Calculated properties

With r2SCAN+D3(BJ), we obtain for Li9PN2 in No. 166 (remark: doubtful: the cell and its end members may not have kept one structure) a mixing energy relative to Li3N and Li3P in the P6/mmm structure of 60.73 meV per atom.